Computed values

HSE06+D3(BJ) run on triclinic C₆H₈O₄ (No. 1), P = 4 GPa finished: calculated bandgap energy = 4.6 eV